Calculated properties

With DFT-r2SCAN, we obtain for BSeBr (#62) (gap: HSE06, wavelength: 589, thickness: 500) a computed Kane energy E_P of the lowest direct interband transition of 2.28 eV. With DFT-r2SCAN, we obtain for the ytterbium aluminum thorium oxide YbAl2ThO6 (#31) a bulk modulus K of 198 GPa. Calculations on BaPt3Ge (P4mm) with DFT-PBEsol yield a logarithmic average phonon frequency ω_log of 10.1 meV and a λ⟨ω²⟩ of 27 meV². With DFT-PBEsol, we obtain for the nickel silicide Ni3Si8 (#221) an enthalpy of formation of -0.28 eV per atom. Calculations on the scandium gold mercury nitride Sc3AuHg2N2 (#164) with r²SCAN+rVV10 yield a crystal density of 9.95 g cm⁻³, an E_hull (compound itself excluded from the hull) of 147 meV atom⁻¹, an atomization energy per atom of 4.67 eV per atom and a density of states at the Fermi energy of 0.34 per eV per atom. With r²SCAN+rVV10, we obtain for RbIO2F2 (#29) a total magnetic moment per atom of 0.00 μ_B/atom. Calculations on TaS (P-6m2) with DFT-PBEsol yield a total magnetic moment per atom of 0.00 μ_B/atom. With DFT-r2SCAN, we obtain for SrHI (#129) an enthalpy of formation of -1.37 eV per atom. Calculations on the platinum copper arsenide Pt3CuAs8 (#148) with DFT-r2SCAN yield a solar-weighted absorptance of a planar surface of 49 %, a plasmonic figure of merit −ε′/ε″ at 532 nm of 0.00, a reflectance at 532 nm of 51 %, a daylight transmittance at a film thickness of 10 nm of 18 % and a polarised reflectance contrast ΔR at 532 nm of 2 points. Calculations on the lithium cadmium bromide Li2CdBr4 (#121) with r²SCAN, of the electrons alone, at long wavelengths yield an optical birefringence of 0.006 and a refractive index of 1.747. Calculations on the silver tungsten sulfide Ag2WS4 (#82) with DFT-r2SCAN yield a crystal density of 5.28 g cm⁻³, an E_hull (compound itself excluded from the hull) of 71 meV atom⁻¹ and an atomization energy per atom of 4.02 eV per atom. Calculations on InHS2 (#31) with DFT-r2SCAN yield an ion-clamped dielectric constant of 6.68, a frequency of the softest optical mode at the Brillouin-zone center of 62 cm-1, a top of the phonon spectrum at Γ with the LO–TO correction applied of 2274 cm-1 and an average frequency ω_avg of the polar lattice vibrations of 102 cm-1. With DFT-HSE06, we obtain for Pb2CdWO6 (R-3) (no spin) an atomic volume of 13.9 Å^3/atom. Calculations on the platinum hydride PtH (#194) with DFT-r2SCAN yield an atomic volume of 9.0 Å^3/atom. Calculations on NbPdAu2 intermetallic (#59) (element: Au) with a learned potential, harmonic, on a structure that the potential relaxed and DFT didn't yield a lowest zone-center optical phonon frequency (MLIP, imaginary shown as negative) of 76 cm-1, an ω_max(Γ) (MLIP, no LO-TO splitting) of 210 cm-1, a lowest vibrational wavenumber among modes that double the unit cell (machine-learned force field, negative when imaginary) of 56 cm-1, a wavenumber of the largest imaginary mode from a machine-learned force field (written as negative, 0 if absent) of 0 cm-1, a highest phonon wavenumber calculated with a machine-learning force field of 214 cm-1 and a mean phonon frequency ⟨ω⟩ (MLIP) of 133 cm-1. Calculations on In2ZrSi3O9 (#176) with DFT-HSE06 yield an enthalpy of formation of -2.59 eV per atom. With DFT-HSE06, we obtain for CoSc(BO3)2 (#148) a computed band gap E_g of 4.08 eV. With phonons alone in r²SCAN, at 300 K, we obtain for L12 ZrPt3 (Pm-3m) a r2SCAN electron mean free path at 300 K of 92.4 nm. With DFT-r2SCAN, we obtain for MgRh2 intermetallic (#227) a total magnetic moment per atom of 0.00 μ_B/atom. With DFT-r2SCAN, we obtain for the magnesium iridium germanide Mg2Ir3Ge (#164) an atomic volume of 14.2 Å^3/atom. Calculations on the strontium silver arsenide SrAg4As2 (#166) with HSE06 with spin-orbit coupling yield a SOC-included electronic gap at the HSE06 level of 0.00 eV, an E_inv (HSE06, negative for inverted bands) of -0.52 eV and a topological energy gap from the HSE06 hybrid functional of 0.00 eV. Calculations on the cesium uranium oxide Cs2UO4 (#139) with r²SCAN+rVV10 yield a crystal density of 6.65 g cm⁻³, an E_hull (compound itself excluded from the hull) of -118 meV atom⁻¹ and an atomization energy per atom of 5.59 eV per atom. When it is measured, the density is 6.6 g/cm³ (tetragonal, 298 K). Calculations on the potassium lead tin oxide K2PbSnO3 (#4) with DFT-PBEsol yield a potential well depth ΔE of the polar state of 13.8 meV atom⁻¹ and a barrier height ΔE for switching the polarization from +P to −P of 13.8 meV atom⁻¹. Calculations on ZnSnGeO5 (#15) with DFT-HSE06 yield an enthalpy of formation of -1.65 eV per atom.